Simulation summary

Within PBEsol, a (10-10) film of ZnTe (about 7 Å thick, with Se for the outermost Te) is found to have an ionisation energy of 5.73 eV. Cs3TeH (space group Pm-3m) was studied in PBEsol, where its volume per atom equals 38.5 Å³ per atom. SnPbSTe (space group Cm) was studied in PBEsol, where its lattice parameter a equals 7.463 Å, its unit cell dimension b equals 4.309 Å, its lattice parameter c equals 7.438 Å, its mass per unit volume equals 7.154 g/cm^3, its average nearest-neighbour interatomic distance equals 2.973 Å and its average nearest-neighbor distance around Te (CN = 6) equals 3.158 Å. TiHfN2 (space group P-6m2) was studied in PET-MAD-S 1.6 (machine-learned potential), where its volume per atom equals 10.5 Å³ per atom.